PET-MAD-S 1.6 (machine-learned potential) run on ZrIrAs in P-6m2 finished: Voigt–Reuss–Hill shear modulus = 64.67 GPa, Young's modulus E in the Hill approximation = 173.8 GPa, elastic tensor component C11 = 305.1 GPa, elastic tensor component C12 = 222.4 GPa, elastic tensor component C13 = 101.1 GPa, elastic tensor component C33 = 256.8 GPa
MACE-MPA-0 (machine-learned potential) run on Y4RuCu2Zn in R-3m finished: Voigt–Reuss–Hill shear modulus = 35.73 GPa, Young's modulus E in the Hill approximation = 92.22 GPa, elastic tensor component C11 = 122.9 GPa, elastic tensor component C12 = 51.85 GPa, elastic tensor component C13 = 45.12 GPa, elastic tensor component C33 = 129.8 GPa
SevenNet-l3i5 (machine-learned potential) run on NiSn6Bi in C2/m finished: Voigt–Reuss–Hill shear modulus = 5.87 GPa, Young's modulus E in the Hill approximation = 16.72 GPa, νH = 0.425, polycrystalline longitudinal elastic wave velocity vl = 2.551 km/s, polycrystalline transverse sound velocity = 0.921 km/s, Debye characteristic temperature from elastic data = 100.9 K
Stillinger-Weber (force field) run on Cd3ZnSTeSe2 in Amm2 finished: Voigt–Reuss–Hill shear modulus = 29.30 GPa, Young's modulus E in the Hill approximation = 75.16 GPa, largest normal-mode wavenumber at the simulation cell's Brillouin-zone center = 390.7 cm-1, mixing energy relative to Cd3ZnSTe3 and Cd3ZnSSe3 in the Amm2 structure = 32.34 meV/atom, νH = 0.283, polycrystalline longitudinal elastic wave velocity vl = 4.177 km/s
SevenNet-0 (machine-learned potential) run on LaRhPdSbAs in P4/nmm finished: Voigt–Reuss–Hill shear modulus = 22.01 GPa, Young's modulus E in the Hill approximation = 62.00 GPa, elastic tensor component C11 = 142.9 GPa, elastic tensor component C12 = 84.13 GPa, elastic tensor component C13 = 102.7 GPa, elastic tensor component C33 = 158.3 GPa
PET-MAD-S 1.6+D3(BJ) (machine-learned potential) run on La3YCu4S4Te4 in P1 finished: Voigt–Reuss–Hill shear modulus = 31.99 GPa, Young's modulus E in the Hill approximation = 83.06 GPa, largest normal-mode wavenumber at the simulation cell's Brillouin-zone center = 292.4 cm-1, mixing energy relative to YCuSTe and LaCuSTe in the P21/c structure = 3.475 meV/atom, νH = 0.298, polycrystalline longitudinal elastic wave velocity vl = 4.177 km/s
MACE-MPA-0 (machine-learned potential) run on TaMoWAl in I4/mmm finished: Voigt–Reuss–Hill shear modulus = 67.33 GPa, Young's modulus E in the Hill approximation = 179.6 GPa, largest normal-mode wavenumber at the simulation cell's Brillouin-zone center = 328.8 cm-1, mixing energy relative to Ta2WAl and Mo2WAl in the P4/mmm structure = 9.839 meV/atom, νH = 0.334, polycrystalline longitudinal elastic wave velocity vl = 4.647 km/s
SevenNet-l3i5 (machine-learned potential) run on IrRh4Al5 in P4/mmm finished: Voigt–Reuss–Hill shear modulus = 45.43 GPa, Young's modulus E in the Hill approximation = 126.9 GPa, elastic tensor component C11 = 224.6 GPa, elastic tensor component C12 = 197.1 GPa, elastic tensor component C13 = 190.1 GPa, elastic tensor component C33 = 235.3 GPa